Simulation summary

Formula & Space group & Theory & Formation energy from the elements [eV/atom] & experimental value \\
\hline
Cs2GeCl6 & Fm-3m & r2SCAN meta-GGA & -1.65 & formation enthalpy = -1451 kJ/mol (single crystal, 298 K) \\